Computed values

Task: estimate the r2SCAN-D4//ωB97X-D3(BJ) result for the reactant-side complex (gas-phase protolysis, AlF3 + HCOOH → Al(HCOO)F2 + HF) (calculated as a singlet) (remark: not checked against measurements).
Answer: enthalpy at 298 K relative to the separated reactants -167.7 kJ/mol

Q: What does PW6B95-D3(BJ)//ωB97X-D3(BJ) give for the reactant complex of the gas-phase abstraction Ni(EtCp)2 + H → Ni(cyclo[C(CHCH3)CHCHCHCH])(EtCp) + H2 (spin multiplicity 2) (remark: not checked against measurements)?
A: The enthalpy at 298 K relative to the separated reactants is -69.3 kJ/mol.